DFT results

[HSE06] MgY₃O [#221]: volume = 22.6 Å³ per atom
[PBEsol] BaGa3Sn [I4mm]: density of states within about 0.2 eV of the Fermi level = 0.261 states/eV per atom
[PBEsol] Al₅N₂P₂As [#160], -3% strain along the [11̄00] axis, no transverse cell relaxation: lowest optical phonon at the zone centre (negative if imaginary) = 43.25 cm⁻¹
[PBEsol] MoSi [#129]: elastic constant C33 = 420.2 GPa, elastic constant C44 = 198.8 GPa, Poisson's ratio (Hill average) = 0.229, longitudinal speed of sound in a polycrystal = 7.703 km/s, transverse speed of sound in a polycrystal = 4.569 km/s, elastic Debye temperature = 628.0 K
[PET-OMat-S (machine-learned potential)] MgSnF₆ (magnesium hexafluorostannate) [#148]: volume = 14.7 Å³ per atom
[HSE06] RbBrF2 [R-3m], -0.75% biaxial strain in the (0001) plane: volume = 27.8 Å³ per atom
[r2SCAN] wurtzite zinc monoselenide [#186]: lattice constant a = 3.999 Å, lattice constant c = 6.572 Å, density = 5.266 g/cm³, mean distance to the nearest neighbour = 2.453 Å, mean distance from Se to its 4 nearest neighbours = 2.454 Å; vs expt.: a = 4.003, c = 6.54 Å (wurtzite), density = 5.26 g/cm³ (wurtzite, 300 K)
[PBEsol] ordered MnS₀.₂₅Te₀.₇₅ [#160] (remark: not the ground state): magnetic moment = 2.37 μB per atom
[HSE06] MnCo₂ [#227]: magnetic moment = 2.64 μB per atom
[HLE16] SrHfO3 [R3c], on the lattice of CaHfO3: calculated band gap = 4.50 eV; vs expt.: unstrained SrHfO3 (cubic perovskite, Pm-3m): band gap = 6.1 eV
[AM05] ZrNbTi2Si4 [Pm]: density of states within about 0.2 eV of the Fermi level = 0.458 states/eV per atom
[GFN1-xTB (tight binding)] Ga₇As₆P [#119]: volume = 23.8 Å³ per atom
[r2SCAN+D3(BJ)] TaVWRu [#99], under uniaxial strain of -4.5% in the [110] direction: calculated band gap = 0.00 eV
[PET-OMAD-S (machine-learned potential)] Hf₂AuCu [#123]: shear modulus (Hill average) = 20.29 GPa, Young's modulus (Hill average) = 57.82 GPa, elastic constant C11 = 142.8 GPa, elastic constant C12 = 119.5 GPa, elastic constant C13 = 139.6 GPa, elastic constant C33 = 153.8 GPa
[PET-OMat-S (machine-learned potential)] Li9NS3 [Pm-3m]: volume = 12.8 Å³ per atom
[HSE06] MgZn₅S₄Te₂ [#8], cell parameters taken from CdZn₅S₄Te₂: calculated band gap = 1.94 eV
[rSCAN] ordered RbBr₀.₂I₀.₈ [#139] (remark: doubtful: it includes the strain energy of another functional's geometry): formation energy = -1.84 eV per atom
[HSE06+D3(BJ)] HfSnPtSe₆ [#146]: elastic constant C44 = 12.93 GPa
[r2SCAN+SOC] Ba2SrCu6Ga3 [C2/m]: formation energy = -0.25 eV per atom
[HSE06] AgSF₆ [#225]: Poisson's ratio (Hill average) = 0.384
[HISS] kesterite CZGeS [#82]: volume = 18.7 Å³ per atom
[HSE06] L12 MnNi₃ [#221], biaxially strained by +0.8% in the (001) plane: lowest optical phonon at the zone centre (negative if imaginary) = 199.6 cm⁻¹
[LDA] LiN3 [R-3m]: electron effective mass = 1.40 electron masses
[LDA] H₂P₂ZrO₆ [#164]: formation energy = -2.39 eV per atom